Calculated properties

formula & symmetry & theory & remark & E$_{mix}$ (ref. Hg$_4$Ag$_5$ and Hg$_4$Pd$_5$, both I4/mmm) [meV/atom] \\
\hline
AgHg$_4$Pd$_4$ & I4/mmm & OFR2 & doubtful: it includes the strain energy of another functional's geometry & -17.73 \\